cubic Ga (Pm-3n)
functional: SCAN
remark: doubtful: differences from other cells or methods may come from unequal k-meshes, smearings or other settings
density of states within about 0.2 eV of the Fermi level: 0.353 states/eV per atom

In3AlNSb3 (P3m1)
functional: DFT-HSE06
density of states within about 0.2 eV of the Fermi level: 0.108 states/eV per atom